Calculated properties

When an O atom (bonded to 2 In and 1 Ga; 2.54 Å from the defect) at an O vacancy holding two H (charge 0; as two H on metals; the missing O was bonded to 2 In and 2 Ga; nearest metals Ga at 2.0 Å, Ga at 2.0 Å, In at 2.6 Å, In at 2.6 Å and Ga at 3.5 Å) in a-InGaO (In:Ga = 2:1) is calculated with r2SCAN meta-GGA (remark: not checked against measurements; a learned potential made the glass; with the core hole its sign may differ), the O 1s binding energy shift without final-state effects, relative to the O average in the defect-free film is 0.10 eV and the O 1s binding energy shift in the initial-state approximation, relative to the same atom without the defect is 0.09 eV.

We ran r2SCAN meta-GGA on an O atom (bonded to 1 In and 2 Ga; to 2 In and 2 Ga without the defect; 2.25 Å from the defect) at an O vacancy (charge +2; the missing O was bonded to 4 Ga; nearest metals Ga at 2.2 Å, Ga at 2.3 Å, Ga at 3.1 Å, Ga at 3.1 Å and Ga at 3.1 Å) in a-InGaO (In:Ga = 1:5) (remark: not checked against measurements; a learned potential made the glass; includes a lasting rearrangement of the glass; without the cell's charged background, about 0.2 eV higher per unit of positive charge; with the core hole its sign may differ) and found that its O 1s binding energy shift without final-state effects, relative to the O average in the defect-free film is 0.50 eV and its O 1s binding energy shift in the initial-state approximation, relative to the same atom without the defect is 0.29 eV.

When an O atom (bonded to 3 Ga; 2.72 Å from the defect) at an O vacancy (charge +2; the missing O was bonded to 3 Ga; nearest metals Ga at 2.0 Å, Ga at 2.2 Å, Ga at 2.6 Å, Ga at 3.1 Å and Ga at 3.4 Å) in amorphous-phase Ga2O3 is calculated with r2SCAN meta-GGA (remark: not checked against measurements; a learned potential made the glass; without the cell's charged background, about 0.2 eV higher per unit of positive charge; with the core hole its sign may differ), the O 1s binding energy shift without final-state effects, relative to the O average in the defect-free film is 0.73 eV and the O 1s binding energy shift in the initial-state approximation, relative to the same atom without the defect is 0.41 eV.

We ran r2SCAN meta-GGA on an O atom (bonded to 4 In; 2.72 Å from the defect) at an O vacancy holding one H (charge -1; as H on metal; the missing O was bonded to 4 In; nearest metals In at 2.0 Å, In at 2.5 Å, In at 2.5 Å, Ga at 2.7 Å and In at 3.2 Å) in amorphous In-Ga-Zn-O (In:Ga:Zn = 10:1:1) (remark: not checked against measurements; a learned potential made the glass; it may ionize in a larger cell; metals trap two of the electrons, and in HSE06 such forms are almost never as stable as charge +1; includes a lasting rearrangement of the glass; without the cell's charged background, about 0.2 eV higher per unit of positive charge; with the core hole its sign may differ) and found that its O 1s binding energy shift without final-state effects, relative to the O average in the defect-free film is 0.44 eV and its O 1s binding energy shift in the initial-state approximation, relative to the same atom without the defect is -0.14 eV.